DFT-r2SCAN predicts that an interstitial oxygen atom in zincblende gallium monoarsenide [F$\bar{4}$3m] (charge -2, Td symmetry, local vibrational mode: the only one, 3-fold degenerate) has a share of the mode's kinetic energy (on the defect's O) of 0.89. DFT-r2SCAN predicts that magnesium at the silicon position paired with sulfur at the carbon position in 4H-carborundum (4H polytype, charge 0, C3v symmetry, local vibrational mode: the 2nd highest of 3, mostly of atoms other than the defect's Mg, 2-fold degenerate, in a phonon gap) has a share of the mode's kinetic energy (on a C 2.60 Å from the defect's Mg) of 0.43, a share of the mode's kinetic energy (on a C 2.02 Å from the defect's Mg, the highest in share of 3 such) of 0.08, a share of the mode's kinetic energy (on a C 2.02 Å from the defect's Mg, the 2nd highest in share of 3 such) of 0.07, a share of the mode's kinetic energy (on a C 2.02 Å from the defect's Mg, the 3rd highest in share of 3 such) of 0.05, a share of the mode's kinetic energy (on the defect's Mg) of 0.05 and a share of the mode's kinetic energy (on a nearby Si, the higher in share of 2 such) of 0.04. DFT-r2SCAN gives silicon at the lanthanum position paired with interstitial oxygen in hexagonal lanthanum sesquioxide (charge -1, at a 4-fold site of O, C1 but nearly Cs symmetry, local vibrational mode: the 5th highest of 5, mostly of atoms other than the defect's O and Si) (remark: the structure may be metastable in r2SCAN; may lie within the host's longitudinal optical band) a share of the mode's kinetic energy (on an O 2.56 Å from the defect's O) of 0.52, a share of the mode's kinetic energy (on a nearby O, the highest in share of 3 such) of 0.09, a share of the mode's kinetic energy (on a nearby O, the 2nd highest in share of 3 such) of 0.08 and a share of the mode's kinetic energy (on a nearby O, the 3rd highest in share of 3 such) of 0.08. DFT-r2SCAN predicts that boron at the gallium position paired with beryllium at the gallium position in wurtzite gallium mononitride (charge 0, Cs symmetry, local vibrational mode: the 2nd highest of 11, shared by the defect's Be and B) has a share of the mode's kinetic energy (on the defect's B) of 0.32, a share of the mode's kinetic energy (on the defect's Be) of 0.24, a share of the mode's kinetic energy (on an N 1.69 Å from the defect's Be) of 0.06, a share of the mode's kinetic energy (on an N 1.60 Å from the defect's B) of 0.06, a share of the mode's kinetic energy (on an N 1.70 Å from the defect's Be) of 0.06 and a share of the mode's kinetic energy (on an N 1.67 Å from the defect's B) of 0.05. DFT-r2SCAN predicts that aluminum at the zinc position paired with copper at the zinc position in zincite (zinc monoxide) (charge 0, C1 symmetry, local vibrational mode: the 6th highest of 7, in a phonon gap) (remark: the structure may be metastable in r2SCAN) has a share of the mode's kinetic energy (on an O 1.75 Å from the defect's Al) of 0.03 and an angle of the motion from the c axis (for the defect's Al) of 88 degrees. DFT-r2SCAN gives oxygen at the arsenic position paired with a missing aluminum atom in zincblende aluminium arsenide [F$\bar{4}$3m] (charge 0, C3v symmetry, local vibrational mode: the 4th highest of 5, in a phonon gap) (remark: the ground state's spin is unsure) a share of the mode's kinetic energy (on the defect's O) of 0.52, a share of the mode's kinetic energy (on an Al 1.92 Å from the defect's O, the highest in share of 3 such) of 0.07, a share of the mode's kinetic energy (on an Al 1.92 Å from the defect's O, the 2nd highest in share of 3 such) of 0.07, a share of the mode's kinetic energy (on an Al 1.92 Å from the defect's O, the 3rd highest in share of 3 such) of 0.07, a share of the mode's kinetic energy (on a nearby As) of 0.06 and an angle of the motion from a ⟨111⟩ direction (for the defect's O) of 0 degrees. DFT-r2SCAN predicts that Ga on Ge's site next to interstitial Li in diamond-cubic Ge [Fd-3m] (at the measured lattice, charge 0, C3v symmetry, local vibrational mode: the highest of 2, mainly a stretch of Ga-Li) has a share of the mode's kinetic energy (on the defect's Li) of 0.80, a share of the mode's kinetic energy (on a Ga 2.49 Å from the defect's Li) of 0.12 and an angle of the motion from a ⟨111⟩ direction (for the defect's Li) of 2 degrees. DFT-r2SCAN predicts that aluminum at the titanium position paired with an interstitial hydrogen atom in rutile titanium(IV) oxide [P4$_{2}$/mnm] (charge 0, C1 symmetry, local vibrational mode: the 2nd highest of 2, a bend or wag of H across its bond to O) (remark: the perfect host has unstable modes in r2SCAN) has a share of the mode's kinetic energy (on the defect's H) of 0.93, a share of the mode's kinetic energy (on an O 0.98 Å from the defect's H) of 0.03 and an angle of the motion from the c axis (for the defect's H) of 83 degrees. DFT-r2SCAN gives beryllium at the indium position paired with silicon at the indium position in zincblende indium monophosphide [F$\bar{4}$3m] (charge 0, Cs symmetry, local vibrational mode: the 9th highest of 12 found about its light atoms, in a phonon gap) (remark: further local modes may be missing; the cell may be too small) a share of the mode's kinetic energy (on a P 2.24 Å from the defect's Be, the higher in share of 2 such) of 0.39, a share of the mode's kinetic energy (on the defect's Be) of 0.12, a share of the mode's kinetic energy (on a P 2.24 Å from the defect's Be, the lower in share of 2 such) of 0.12, a share of the mode's kinetic energy (on a P 2.31 Å from the defect's Be) of 0.07 and a share of the mode's kinetic energy (on a P 2.33 Å from the defect's Si) of 0.05. DFT-r2SCAN predicts that nitrogen at the oxygen position paired with a missing yttrium atom in bixbyite yttrium sesquioxide (charge +1, C1 symmetry, local vibrational mode: the highest of 3 found about its light atoms) (remark: the defect has a further local mode, which wasn't calculated) has a share of the mode's kinetic energy (on the defect's N) of 0.56, a share of the mode's kinetic energy (on an O 1.36 Å from the defect's N) of 0.25, a share of the mode's kinetic energy (on an O 1.38 Å from the defect's N) of 0.19 and an angle of the motion from a ⟨111⟩ direction (for the defect's N) of 9 degrees. DFT-r2SCAN predicts that fluorine at the oxygen position paired with nitrogen at the oxygen position in cubic scandium sesquioxide (charge 0, C1 symmetry, local vibrational mode: the only one, mainly a stretch of Sc-N) (remark: may lie within the host's longitudinal optical band) has a share of the mode's kinetic energy (on the defect's N) of 0.57, a share of the mode's kinetic energy (on a Sc 2.03 Å from the defect's N) of 0.04 and an angle of the motion from a ⟨111⟩ direction (for the defect's N) of 9 degrees. DFT-r2SCAN gives carbon at the oxygen position paired with strontium at the zirconium position in monoclinic zirconium(IV) oxide [P2$_{1}$/c] (charge -2, at a 4-fold site of O, C1 symmetry, local vibrational mode: the only one, an asymmetric Zr-C-Zr stretch) (remark: the structure may be metastable in r2SCAN) a share of the mode's kinetic energy (on the defect's C) of 0.82 and a share of the mode's kinetic energy (on a Zr 2.08 Å from the defect's C) of 0.02. DFT-r2SCAN predicts that silver at the zinc position paired with an interstitial hydrogen atom in cubic zinc monosulfide (charge 0, C3v symmetry, local vibrational mode: the 4th highest of 4, mostly of atoms other than the defect's H, in a phonon gap) has a share of the mode's kinetic energy (on an S 1.37 Å from the defect's H) of 0.68, a share of the mode's kinetic energy (on a nearby Zn, the highest in share of 3 such) of 0.06, a share of the mode's kinetic energy (on a nearby Zn, the 2nd highest in share of 3 such) of 0.06, a share of the mode's kinetic energy (on a nearby Zn, the 3rd highest in share of 3 such) of 0.05 and a share of the mode's kinetic energy (on the defect's H) of 0.02. DFT-r2SCAN predicts that nitrogen at the oxygen position paired with phosphorus at the silicon position in hafnon (hafnium(IV) silicate) (charge +1, Cs symmetry, local vibrational mode: the only one) (remark: may lie within the host's longitudinal optical band) has a share of the mode's kinetic energy (on the defect's P) of 0.26, a share of the mode's kinetic energy (on an O 1.54 Å from the defect's P, the highest in share of 3 such) of 0.19, a share of the mode's kinetic energy (on an O 1.54 Å from the defect's P, the 2nd highest in share of 3 such) of 0.10, a share of the mode's kinetic energy (on an O 1.54 Å from the defect's P, the 3rd highest in share of 3 such) of 0.10, a share of the mode's kinetic energy (on the defect's N) of 0.05 and an angle of the motion from the c axis (for the defect's P) of 15 degrees. DFT-r2SCAN predicts that a gallium-on-antimony antisite defect paired with an interstitial hydrogen atom in zincblende gallium(III) antimonide [F$\bar{4}$3m] (charge -1, Cs but nearly C3v symmetry, local vibrational mode: the 4th highest of 5, mostly of atoms other than the defect's H) has a share of the mode's kinetic energy (on a Ga 1.70 Å from the defect's H) of 0.42, a share of the mode's kinetic energy (on a nearby Ga, the highest in share of 3 such) of 0.25, a share of the mode's kinetic energy (on a nearby Ga, the 2nd highest in share of 3 such) of 0.15, a share of the mode's kinetic energy (on the defect's H) of 0.10 and a share of the mode's kinetic energy (on a nearby Ga, the 3rd highest in share of 3 such) of 0.03. DFT-r2SCAN predicts that N on S's site next to Re on Mo's site in 2H-MoS2 [P63/mmc] (2H polytype, at the measured lattice, charge 0, Cs symmetry, local vibrational mode: the 4th highest of 4, mostly of atoms other than the defect's N, in a phonon gap) has a share of the mode's kinetic energy (on a Mo 2.03 Å from the defect's N, the higher in share of 2 such) of 0.24, a share of the mode's kinetic energy (on a Mo 2.03 Å from the defect's N, the lower in share of 2 such) of 0.24 and a share of the mode's kinetic energy (on a Re 2.01 Å from the defect's N) of 0.06. DFT-r2SCAN gives interstitial oxygen in cubic diindium trioxide (charge -2, C3 symmetry, local vibrational mode: the highest of 3, 2-fold degenerate) a share of the mode's kinetic energy (on an O 2.56 Å from the defect's O, the highest in share of 3 such) of 0.20, a share of the mode's kinetic energy (on an O 2.56 Å from the defect's O, the 2nd highest in share of 3 such) of 0.18, a share of the mode's kinetic energy (on an O 2.56 Å from the defect's O, the 3rd highest in share of 3 such) of 0.18, a share of the mode's kinetic energy (on the defect's O) of 0.17, a share of the mode's kinetic energy (on a nearby O, the higher in share of 2 such) of 0.04 and a share of the mode's kinetic energy (on a nearby O, the lower in share of 2 such) of 0.03. DFT-r2SCAN predicts that molybdenum at the tungsten position paired with phosphorus at the selenium position in 2H-tungsten(IV) selenide [P6$_{3}$/mmc] (2H polytype, at the measured lattice, charge 0, Cs symmetry, local vibrational mode: the highest of 3, mainly a stretch of Mo-P) has a share of the mode's kinetic energy (on the defect's P) of 0.70, a share of the mode's kinetic energy (on a Mo 2.40 Å from the defect's P) of 0.24 and an angle of the motion from the c axis (for the defect's P) of 37 degrees. DFT-r2SCAN predicts that carbon at the oxygen position paired with yttrium at the hafnium position in ferroelectric orthorhombic hafnium(IV) oxide (charge -1, at a 4-fold site of O, C1 symmetry, local vibrational mode: the only one, an asymmetric Hf-C-Hf stretch) has a share of the mode's kinetic energy (on the defect's C) of 0.85.